Simulation summary

1. Ba2Au3Al [Pmm2]: r²SCAN mean atoms-in-molecules (AIM) basin volume for Ba 27.0 Å3, mean atoms-in-molecules (AIM) basin volume for Au 33.2 Å3, mean atoms-in-molecules (AIM) basin volume for Al 17.3 Å3
2. Mn3Cr3V2O16 [P1]: r²SCAN+U calculated Eg 0.59 eV